Calculated properties

Crystal, Symmetry, System, Functional, Remark, Result
MoN2, P-6m2, interstitial C, r2SCAN meta-GGA, with the framework broken, binding energy of one added C atom -6.15 eV
MgCd4Te5, "I-4m2, no. 119", -, G0W0 with spin-orbit coupling, -, theoretical band gap 1.87 eV
Sc2Ir5BeB2, "P4/mbm, no. 127", -, r2SCAN meta-GGA, -, formation energy -0.89 eV per atom
Mg2AuZn, "P2_1/m, no. 11", -, r2SCAN meta-GGA, -, formation energy -0.38 eV per atom
Nb3GaN(132) surface, "Cmcm, no. 63", -, r2SCAN meta-GGA, -, surface energy 2.32 J/m²
Na2Ti4O9, "C2/m, no. 12", -, r2SCAN meta-GGA, -, "electronic permittivity 4.19; lowest optical vibration at Γ -21 cm⁻¹; highest vibration at Γ, with the longitudinal shift 976 cm⁻¹"
Sc2Au2Sn(211) surface, "P4/mbm, no. 127", -, r2SCAN meta-GGA, -, work function 4.01 eV
PdP4F12, "I-43m, no. 217", hydrogen in an interstitial position (H_i), "the study of a defect (r2SCAN+rVV10, against HSE06's band edges)", -, "defect's formation energy in mid-gap, under the growth that favours it 2.14 eV"
BiAsO4, I41/amd, (100) surface, r2SCAN meta-GGA, -, ionization potential 7.62 eV
Sc2ZrN3, Immm, (103) surface, r2SCAN meta-GGA, -, surface energy 1.47 J/m²
Hg2ZnSe3, Cc, -, r2SCAN+rVV10, -, density 7.33 g/cm³; energy above competing phases 23 meV/atom; cohesive energy 2.30 eV/atom
ZrTi3N4, "R-3m, no. 166", -, r2SCAN meta-GGA, -, density 5.96 g/cm³; energy above competing phases 46 meV/atom; cohesive energy 6.76 eV/atom; states at Fermi level 0.40 per eV per atom
Na2TlGdCl6, R-3, (11-20) surface, r2SCAN meta-GGA, -, surface energy 0.17 J/m²
Ta3AlC, "Cmcm, no. 63", -, r2SCAN meta-GGA, -, shear modulus 110 GPa; Young's modulus 284 GPa
Bi6O5F8, "P2_1/c, no. 14", -, r2SCAN meta-GGA, -, theoretical band gap 3.62 eV
ScAl3N4(11-1) surface, "Cm, no. 8", -, r2SCAN meta-GGA, -, surface energy 1.91 J/m²
Sr3Ga2P4(001) surface, "C2/c, no. 15", -, r2SCAN meta-GGA, -, surface energy 0.67 J/m²
Hg2GeTe4, "I-42m, no. 121", -, r2SCAN+rVV10, -, formation energy -0.11 eV per atom
Sc5Se4S, R-3m, -, r2SCAN meta-GGA, -, mean surface energy of the equilibrium shape 0.56 J/m²; share of the equilibrium shape on its main form of face 97 %; flatness of the equilibrium shape 1; elongation of the equilibrium shape 1.01; sphericity of the equilibrium shape 0.81; formation energy of a 5 nm particle -1.761 eV per atom
K4Nb2O7(001) surface, "C2/m, no. 12", -, r2SCAN meta-GGA, -, surface energy 0.33 J/m²
ThNi5Si3, "Pnma, no. 62", -, r2SCAN meta-GGA, -, formation energy -0.68 eV per atom
Bi2O2(TeO3), Aem2, (100) surface, r2SCAN+rVV10, -, ionization potential 5.69 eV
RbSb2Se4, P-1, -, "an optimally tuned hybrid (PBE-based, with a spin-orbit correction)", -, "theoretical excess of the least direct gap over the band gap, by the optimally tuned hybrid 0.40 eV"
Lu3Pt4, R-3, (11-20) surface, r2SCAN+rVV10, -, work function 4.24 eV